TaCoGe (Pnma) by r²SCAN → average Bader charge of Ta 1.24 e, average Bader charge of Co -0.43 e, average Bader charge of Ge -0.81 e
NaCoMnCl₆ (C2/c) by r²SCAN+U → average Bader charge of Na 0.90 e, average Bader charge of Co 1.29 e, average Bader charge of Mn 1.62 e, average Bader charge of Cl -0.63 e
Ca3AgGe3 (Cmcm) by r²SCAN → average Bader charge of Ca 1.37 e, average Bader charge of Ag -0.43 e, average Bader charge of Ge -1.23 e
La₆Bi₃Sb₂Se (C2/m) by r²SCAN+rVV10 → average Bader charge of La 1.57 e, average Bader charge of Bi -1.57 e, average Bader charge of Sb -1.65 e, average Bader charge of Se -1.43 e
EuCo₂As₂ (I4/mmm) by r²SCAN → average Bader charge of Eu 1.38 e, average Bader charge of Co 0.03 e, average Bader charge of As -0.72 e
HgBeO₂ (I-42d) by r²SCAN → average Bader charge of Hg 0.96 e, average Bader charge of Be 1.76 e, average Bader charge of O -1.36 e
SrY₅S₆ (C2/m) by r²SCAN → average Bader charge of Sr 1.37 e, average Bader charge of Y 1.75 e, average Bader charge of S -1.69 e
La₃Pd₂CuIn₃ (P-62m) by r²SCAN → average Bader charge of La 1.42 e, average Bader charge of Pd -1.27 e, average Bader charge of Cu -0.66 e, average Bader charge of In -0.35 e